HoTlSe2 (R-3m): calculated and measured properties

Lattice constant a
- calculated, PBEsol: 4.12 Å
- lab: 4.17 Å (α-NaFeO2 type)

Lattice constant c
- calculated, PBEsol: 22.45 Å
- lab: 23.16 Å (α-NaFeO2 type)